DFT results

amorphous Si85Ge9Al6 oxide; r²SCAN+rVV10 (remark: a learned potential made the glass); volumetric mass density: 2.379 g cm⁻³; modulus of elasticity: 64.559 GPa; average cation coordination: 4.000; avg. bond length: 1.638 Å; ΔE_form: -2.863 eV atom⁻¹
glassy La2Si2O7, Sn atom occupying a Si site (Sn_Si), averaged over sites; HSE (remark: this method failed its lab check; a learned potential made the glass); effective Hubbard correlation energy U of the defect in the -1 charge state: -0.91 eV
glassy GeSiS (atomic ratio Ge:Si:S = 6:10:84); HSE (remark: a learned potential made the glass); calculated gap without tail states: 3.357 eV
glassy Zn–Ga–Sn–O (31.2 at.% Zn, 8.6 at.% Ga, 5.4 at.% Sn and 54.9 at.% O); r²SCAN+rVV10 (remark: a learned potential made the glass); density d: 5.71 g cm⁻³